Calculated properties

Crystal, Symmetry, Theory, Lattice constant a [angstrom], c lattice constant [angstrom], Crystallographic density Dx [g/cm^3], Average nearest-neighbor distance ⟨dNN⟩ [angstrom], Ge–neighbour distance averaged over the 8 closest atoms [angstrom]
ZrTiGe2Te2, P4mm, GGA-PBEsol, 3.794, 8.309, 7.489, 2.793, 2.742